With r²SCAN on HSE06 geometries, we obtain for substitutional Bi paired with substitutional Se in Si-I (charge 0, spin 1/2, about C3v symmetry, nucleus: Si with 4 Si at 2.35 to 2.36 Å, 3.85 Å from the atom with the most spin, mean of 3 alike) (remark: probably depends on the cell's size; the isotropic part lacks core polarization) an isotropic ²⁹Si hyperfine parameter A_iso of -12.8 MHz and an anisotropic part b of the silicon-29 hyperfine interaction (where A∥ = a + 2b) of -0.88 MHz.
Calculations on B on C's site next to P on Si's site in 4H-SiC [P63mc] (4H polytype, charge +1, spin 1/2, on the quasi-cubic site of C and the quasi-cubic site of Si, about C1 symmetry, nucleus: Si with 4 C at 1.88 to 1.91 Å, 4.78 Å from the atom with the most spin, mean of 2 alike) with DD-PBE0 on HSE06 geometries (remark: rough, as it's sensitive to the k-mesh; the isotropic part lacks core polarization) yield an isotropic ²⁹Si hyperfine parameter A_iso of 9.36 MHz and an anisotropic part b of the silicon-29 hyperfine interaction (where A∥ = a + 2b) of -3.31 MHz.